Simulation summary

At the r2SCAN molecular dynamics level, the recoil ejection of OH from the surface of hydroxylated α-Al2O3(1-102), with 4.1 terminal OH and 4.1 bridging OH per nm² (one run with OH recoiling as a unit at an initial 6.946 eV along the outward normal, bound to the surface by 1 O–Al bond, its O starting 0.75 Å below the uppermost atom, 1.22 nm² supercell at 0 K) shows a force pulling the OH back (at 6.26 fs) of 3.45 eV/Å, a force pulling the OH back (at 13.44 fs) of 2.89 eV/Å, a force pulling the OH back (at 21.89 fs) of 2.06 eV/Å, a force pulling the OH back (at 30.89 fs) of 1.46 eV/Å and a force pulling the OH back (at 42.89 fs) of 0.69 eV/Å.